DFT results

Compound; Case; Functional; Remark; Result
OH-terminated amorphous HfO2 (6.7 OH nm⁻²); "reaction HfCl4 → HfCl3* + Cl* at a full inhibitor layer of ethanethiol (bound by EtSH + OH* → C2H5S* + H2O; 3.3 per nm²), lateral cell area 1.19 nm², under 10 Pa of gas"; transition-state theory on optB88-vdW//r2SCAN+rVV10; "not checked against measurements; from a constrained structure, not a true saddle; one patch of a glass that a learned potential made; the top may be a constrained point on the way into the layer; with estimated vibrations"; common logarithm of the forward reaction rate coefficient (per second, from the adsorbed state) at 250 °C 2.0
non-crystalline InGaZnO4; "Ga atom (bonded to 5 O and 1 H; to 5 O without the defect; 1.95 Å from the defect) at an O vacancy holding one H (charge -1; as H on metal; the missing O was bonded to 2 Ga and 2 Zn; nearest metals Zn at 2.0 Å, Ga at 2.0 Å, Zn at 2.0 Å, Ga at 2.4 Å and Zn at 3.3 Å)"; LAK on r2SCAN geometries; "such values missed their lab check; a learned potential made the glass; metals trap two of the electrons, and in HSE06 such forms are almost never as stable as charge +1"; ⁷¹Ga quadrupole coupling constant (C_Q) -18.7 MHz
gas-phase reaction ZnI2 + H2O → ZnI(OH) + HI; -; CCSD(T)//ωB97M-V; "not checked against measurements; the saddle lies below the separated products; the barrier from the reactants' complex may be much higher"; one-step barrier height in enthalpy at 298 K with respect to the free reactants 84.0 kJ mol⁻¹
non-crystalline In2O3; "In atom (bonded to 5 O; 2.85 Å from the defect) at interstitial H (charge +1; as a hydroxyl; nearest metals In at 2.6 Å, In at 2.6 Å, In at 2.9 Å, In at 3.0 Å and In at 3.2 Å)"; r²SCAN; "such values missed their lab check, which had only other elements; a learned potential made the glass"; "¹¹⁵In C_Q -247 MHz; asymmetry η_Q of the quadrupole coupling tensor 0.80"